freestanding (100)-oriented ZrO2 thin film 6 cation layers thick, cut from the ferroelectric orthorhombic Pca2_1 phase, c-axis polarization, clean 1×2 cell, 2 substitutional In on Zr and 1 O vacancy per 51 Å² cell, dopants at mid-thickness by r2SCAN on r2SCAN+rVV10 geometries (remark: not checked against measurements; the doped film is only metastable; includes a rearrangement of a face) → incorporation energy per In dopant from C-type In2O3, with monoclinic ZrO2 as by-product 0.837 eV per In, magnitude of the dopant-induced change in the vacuum potential step across the slab 0.25 eV